Li2TaNbO6 (R3); SevenNet-0+D3(BJ) (machine-learned potential); energy of mixing ΔE<sub>mix</sub> (reference states: LiTaO<sub>3</sub> and LiNbO<sub>3</sub>, both in space group R3c): 1.014 meV atom⁻¹
aluminum antimonide (I-4m2), neutral vacant antimony site (Va<sub>Sb</sub>), +1.6% biaxial strain in the (001) plane, 54-atom supercell; DFT-PBE (remark: doubtful); total spin magnetic moment of the cell: 0.498 μB; max. atomic spin moment m<sub>s</sub>: 0.020 μB
HfZrSe2Te2, sheet; rSCAN; work function: 4.9 eV
Mg<sub>5</sub>Zn<sub>2</sub>O<sub>7</sub> (C2/m), neutral interstitial hydrogen atom (H<sub>i</sub>), 42-atom cell, chemical potentials of the pure elements; revTPSS (remark: doubtful: it includes the strain energy of another functional's geometry); energy of formation: 3.1 eV
ordered Ta<sub>0.75</sub>Nb<sub>0.25</sub>C (Cmmm); DFT-PBE; length of lattice vector a: 6.336 angstrom; lattice parameter b: 8.942 angstrom; cell parameter along the c axis: 3.167 angstrom
ordered Sn<sub>0.5</sub>Ge<sub>0.5</sub>O<sub>2</sub> (P2<sub>1</sub>/c); rigid-ion Morse (force field); polycrystalline shear modulus in the Voigt-Reuss-Hill approximation: 118.4 GPa; VRH Young's modulus: 307.5 GPa; polycrystalline Poisson's ratio ν (Hill average): 0.299; polycrystalline P-wave velocity: 7.637 km/s; polycrystalline transverse sound velocity: 4.091 km/s; elastic Debye temperature θ<sub>D</sub>: 631.6 K
ordered GeS<sub>0.25</sub>Te<sub>0.75</sub> (Pm); DFT (LDA); average volume per atom: 25 A^3/atom
ordered Sr<sub>0.5</sub>Ca<sub>0.5</sub>TiO<sub>3</sub> (I-42m), neutral titanium-on-strontium antisite (Ti<sub>Sr</sub>), 40-atom cell, chemical potentials of the pure elements; DFT-PBE (remark: doubtful: it includes the strain energy of another functional's geometry); energy of formation: 3.3 eV
BiSbTe<sub>3</sub> (R3m), nanosheet, layer count 1; HSE06@PBE (remark: doubtful); ionization potential: 5.2 eV
Sn<sub>2</sub>GeZnO<sub>4</sub> (Pm), nanosheet, layer count 1; r2SCAN+rVV10; conduction-band effective mass: 1.98 m_e
Al2PAs (Cm); DFT-PBE; average distance between Al and its 4 nearest neighbours: 2.435 angstrom
(100) FeCoNi surface (I4mm), 3.7 Å thick film; DFT-PBE; work function: 4.3 eV
trinickel silicide (Pm-3m), zinc-on-silicon substitution (Zn<sub>Si</sub>), 1 out of 8; PET-OMat-S (machine-learned potential); substitution energy E<sub>sub</sub>: 1.2 eV
(11-20) In<sub>2</sub>BAs<sub>3</sub> surface (P3m1), 8.0 Å thick film; PBEsol+D3; ionization potential: 4.8 eV
Al<sub>3</sub>P<sub>2</sub>As (P3m1); AM05; computed smallest direct gap: 2.334 eV
W<sub>3</sub>SiGe<sub>5</sub> (Fmm2); DFT-PBE; formation energy from the elements: 0.0 eV/atom